DFT results

optB88-vdW//rev-vdW-DF2 gives SiHI2 adsorbed on Ni/Si-terminated NiSi(111) precovered with 1.9 (EtCp) per nm² (1.54 nm² cell) (remark: the same calculation in rev-vdW-DF2 missed its lab check on clean surfaces) a formation energy (against HI(g), SiH4(g) and H2(g)) of -3.01 eV.
r²SCAN predicts that tin interstitial migration in Ti3SiC2 (P63/mmc) has a Bader charge of Sn (in the lowest state) of -0.72 e, a magnetic moment of Sn (in the lowest state) of 0 μB, a relaxation volume (in the lowest state) of 16.9 Å³, a shortest Sn-Ti distance (in the lowest state) of 2.76 Å and a shortest Sn-Si distance (in the lowest state) of 3.05 Å.
PBEsol ΔSCF on r2SCAN+rVV10 geometries gives a C atom (in a molecule with no bond to the surface; bonded to 4 C) of intact adsorbed dicobalt hexacarbonyl tert-butylacetylene on SiO2(101) (α-cristobalite, single SiOH: 4.9 nm⁻²) (adsorbed at a surface density of 0.61 × 10¹⁴ per cm²) (remark: not checked against measurements) a core-level C 1s binding-energy shift (relative to C bonded to 4 C in gaseous CCTBA) of -0.49 eV.
LAK on r2SCAN geometries gives an O atom (bonded to 2 In and 1 Zn; to 3 In and 1 Zn without the defect; 2.73 Å from the defect) at an O vacancy (charge +2; the missing O was bonded to 4 In; nearest metals In at 2.0 Å, In at 2.5 Å, In at 2.9 Å, In at 3.0 Å and Zn at 3.2 Å) in amorphous In-Zn-O with In:Zn = 5:1 (remark: such values missed their lab check; a learned potential made the glass; includes a lasting rearrangement of the glass) a quadrupole coupling C_Q of ¹⁷O of 3.21 MHz.
DD-PBE0 on HSE06 geometries gives the N(C)-Mg(C) associate in diamond (C) (charge 0, spin 1/2, about Cs symmetry, nucleus: N with 3 C at 1.48 Å and 1 Mg at 1.80 Å, part of the defect, 3.04 Å from the atom with the most spin) an isotropic ¹⁴N hyperfine coupling a of -1.48 MHz, an axial ¹⁴N hyperfine coupling b (A∥ = a + 2b) of 0.13 MHz, a quadrupole coupling eQVzz/h of ¹⁴N of -7.08 MHz and a net spin on the atom (in its Voronoi cell) of 0.000 electrons.
harmonic transition-state theory on RPBE//rev-vdW-DF2 predicts that the reaction Ru(Me-amd)2(CO)2* → Ru(Me-amd)2(CO)* + CO* on Ru(10-15) precovered with 11.8 H per nm² (1.69 nm² cell, Me-amd: N,N'-dimethylacetamidinate) (remark: any barrier to entering the layer is left out; DFT didn't follow the whole path; may be too fast, as any rise to the separated fragments isn't counted) has a log10 of the reaction probability per collision from the gas (300 °C, if the layer doesn't block it) of -17.2.
ωB97M-V/C-PCM//B3LYP-D4 predicts that the aqueous oxidation of the Ge-Si bond of Ge(SiH3)(OH)2-SiH3 (a cluster model of SiGe) by H2O2 (6 further explicit waters, etchant at 1 mol/L, multistep oxidation) (remark: this method missed its lab check; in ωB97M-V/SMD it lies below a neighboring minimum, so is no barrier from that side) has a Gibbs energy of the first transition state relative to the separated reactants (Si-O forms and 2 H transfers, 25 °C) of 78.2 kJ/mol and a Gibbs energy of the second transition state relative to the separated reactants (H transfer, 25 °C) of 91.6 kJ/mol.
r2SCAN on r2SCAN+rVV10 geometries gives the adsorbed product of the step OH* + H2O2 → OOH* + H2O on hydroxylated hexagonal La2O3(0001), with 10.0 OH per nm² (coverage 0.83 per nm²) (remark: one of several forms of this termination; the surface is metastable, as it has a lower form; the product may have lower forms) a shift of the vacuum level by the adsorbate (relative to the adsorbate-free surface) of 0.30 eV.
HSE06 gives oxygen vacancy near the a-ZrO2/a-SiO2 interface (at a depth of 2.0 Å in amorphous ZrO2 from interface 2, 3-fold coordinated by Zr) (remark: one site in one model; the glass itself may hold the carrier; a lower structure may be missing; this method missed its lab check; includes rebonding) a mass-weighted displacement ΔQ between the charge states (+2/0) of 10.3 amu^½ Å.
r²SCAN predicts that the Li(i) defect in hexagonal GaN (charge state +1, C_3v symmetry) has a mean distance from Li to 3 N neighbours (for the defect's Li) of 1.947 Å and a net spin moment of 0 μB.
GGA-PBEsol predicts that the V(Nb)-H(i) associate in NbSi2 (P6222) (remark: not checked against measurements) has a formation energy relative to that of H's most stable site (extreme Nb-rich limit, where a native defect costs no energy) of 4.24 eV, a formation energy relative to that of H's most stable site (extreme Si-rich limit, where a native defect costs no energy) of 0.00 eV and a formation energy relative to that of H's most stable site (chemical potentials midway between their two extremes) of 2.06 eV.
PBEsol on HSE06 geometries gives an O vacancy (charge 0; 3.5 Å into the amorphous HfO2 from the SiO2/HfO2 interface nearest the channel's upper face; nearest its centre are Hf at 2.0 Å, Hf at 2.0 Å and Hf at 2.2 Å) in a stack of HfO2/SiO2 on Si(001) (remark: atoms' shifts narrowly missed their lab check; one small model of the interface) an initial-state Hf 4f binding-energy shift caused by the defect (one atom 3.6 Å from the defect's centre) of 0.04 eV, an initial-state O 1s binding-energy shift caused by the defect (one atom 3.7 Å from the defect's centre) of 0.01 eV and an initial-state Hf 4f binding-energy shift caused by the defect (one atom 3.7 Å from the defect's centre) of 0.08 eV.